Within PET-OMat-S (machine-learned potential), AgCu3In [#2] is found to have a lowest zone-centre optic mode frequency (negative when imaginary) of 55.99 1/cm.

BaNiSn2 [#63] was studied in DFT-PBEsol, where its lowest zone-centre optic mode frequency (negative when imaginary) equals 48.43 1/cm.

SrMg6Al2 [P4/mmm] was studied in DFT-PBEsol, where its lowest zone-centre optic mode frequency (negative when imaginary) equals 100.8 1/cm.

Within DFT-PBEsol, Cs3H2F [#139] is found to have a lowest zone-centre optic mode frequency (negative when imaginary) of 32.10 1/cm, an onset energy of strong light absorption (abs. coeff. 10/μm) of 3.606 eV, a spectral reflectance at 589 nm of 10.14 %, an optical constant n at 589 nm of 1.935, an optical constant k at λ = 589 nm of 0.000 and an optical constant n at 193 nm of 1.663.

Within SevenNet-l3i5 (machine-learned potential), SrAu2GeS4 [#23] (remark: doubtful: it relaxed to a cell whose proportions differ from the given one's by over 8%) is found to have a lowest zone-centre optic mode frequency (negative when imaginary) of 22.15 1/cm.

TiTaNi5Pt [#25] was studied in DFT-PBEsol, where its lowest zone-centre optic mode frequency (negative when imaginary) equals 111.4 1/cm.

YIn3AlN5 [#160] was studied in r²SCAN+D3(BJ)-ATM, where its lowest zone-centre optic mode frequency (negative when imaginary) equals 36.10 1/cm.

Within DFT-PBEsol, RhCo3 [#44] is found to have a lowest zone-centre optic mode frequency (negative when imaginary) of 145.7 1/cm.